Within r2SCAN+rVV10, BiLaPo [P4/nmm] is found to have a crystallographic density Dx of 9.15 g/cc, a signed distance to the hull of all other phases (positive above) of -92 meV per atom, an atomisation energy per atom of 4.32 eV atom⁻¹ and a Fermi-level density of states of 0.23 per eV per atom.

AlCs2H5 [I4mm] was studied in DFT-r2SCAN, where its crystallographic density Dx equals 2.97 g/cc, its signed distance to the hull of all other phases (positive above) equals 18 meV per atom and its atomisation energy per atom equals 2.39 eV atom⁻¹.

potassium iodate [Pnma] was studied in DFT-r2SCAN, where its crystallographic density Dx equals 3.78 g/cc, its signed distance to the hull of all other phases (positive above) equals 30 meV per atom and its atomisation energy per atom equals 3.09 eV atom⁻¹. Experiment gives KIO3 (P1) a density of 3.99 g/cm³.

Within DFT-r2SCAN, PdMgLiSi [F-43m] is found to have a crystallographic density Dx of 4.84 g/cc, a signed distance to the hull of all other phases (positive above) of 4 meV per atom, an atomisation energy per atom of 3.53 eV atom⁻¹ and a Fermi-level density of states of 0.27 per eV per atom.

KBaCu2Sb2 [P-3m1] was studied in DFT-r2SCAN, where its crystallographic density Dx equals 5.15 g/cc, its signed distance to the hull of all other phases (positive above) equals 48 meV per atom, its atomisation energy per atom equals 3.19 eV atom⁻¹ and its Fermi-level density of states equals 0.24 per eV per atom.

BeCu3Li2 [P4/mmm] was studied in DFT-r2SCAN, where its crystallographic density Dx equals 5.10 g/cc, its signed distance to the hull of all other phases (positive above) equals 54 meV per atom, its atomisation energy per atom equals 3.12 eV atom⁻¹ and its Fermi-level density of states equals 0.30 per eV per atom.

Re2Sb4O13 [P21/c] was studied in r2SCAN+rVV10, where its crystallographic density Dx equals 5.81 g/cc, its signed distance to the hull of all other phases (positive above) equals 80 meV per atom and its atomisation energy per atom equals 4.94 eV atom⁻¹.

Au4Hf [C2/c] was studied in DFT-r2SCAN, where its crystallographic density Dx equals 17.96 g/cc, its signed distance to the hull of all other phases (positive above) equals 48 meV per atom, its atomisation energy per atom equals 4.39 eV atom⁻¹ and its Fermi-level density of states equals 0.32 per eV per atom.

LuLaPbS4 [Pnma] was studied in DFT-r2SCAN, where its crystallographic density Dx equals 6.20 g/cc, its signed distance to the hull of all other phases (positive above) equals 30 meV per atom and its atomisation energy per atom equals 5.18 eV atom⁻¹.

Within DFT-r2SCAN, Zn6Hg2Ca6F25 [P-1] is found to have a crystallographic density Dx of 4.22 g/cc and an atomisation energy per atom of 4.31 eV atom⁻¹.

Within r2SCAN+rVV10, Cs2YSe6 [R-3] is found to have a crystallographic density Dx of 4.84 g/cc, an atomisation energy per atom of 3.53 eV atom⁻¹ and a Fermi-level density of states of 0.52 per eV per atom.

Within DFT-r2SCAN, PbPtLu [F-43m] is found to have a crystallographic density Dx of 13.21 g/cc, a signed distance to the hull of all other phases (positive above) of -6 meV per atom, an atomisation energy per atom of 5.21 eV atom⁻¹ and a Fermi-level density of states of 0.79 per eV per atom.

Within DFT-r2SCAN, BiHf2P [P63/mmc] is found to have a crystallographic density Dx of 11.66 g/cc, a signed distance to the hull of all other phases (positive above) of -62 meV per atom, an atomisation energy per atom of 5.51 eV atom⁻¹ and a Fermi-level density of states of 0.23 per eV per atom.

Sr3SiO [Pnma] was studied in r2SCAN+rVV10, where its crystallographic density Dx equals 4.03 g/cc, its signed distance to the hull of all other phases (positive above) equals -24 meV per atom and its atomisation energy per atom equals 4.23 eV atom⁻¹.

InRbSi2S6 [I4/mcm] was studied in r2SCAN+rVV10, where its crystallographic density Dx equals 2.67 g/cc, its signed distance to the hull of all other phases (positive above) equals 40 meV per atom and its atomisation energy per atom equals 4.07 eV atom⁻¹.

La3NaS4 [Pm-3m] was studied in r2SCAN+rVV10, where its crystallographic density Dx equals 4.74 g/cc, its signed distance to the hull of all other phases (positive above) equals -13 meV per atom, its atomisation energy per atom equals 5.58 eV atom⁻¹ and its Fermi-level density of states equals 0.27 per eV per atom.